{"formula": "Y3ZrO", "sg": "Pm-3m", "xc": "OFR2", "electronic DOS in a window of about ±0.4 eV centered on the Fermi energy [states/eV per atom]": 1.206}